{"compound": "Ru(11-20)/1L-WSe2 contact", "method": "r²SCAN+rVV10", "unrelaxed interfacial cleavage energy [J/m^2]": 1.45, "vertical distance between the monolayer and the surface [Å]": 2.27, "WF of the contact [eV]": 4.44, "change in vacuum level upon adsorption of the 2D material [eV]": -0.131}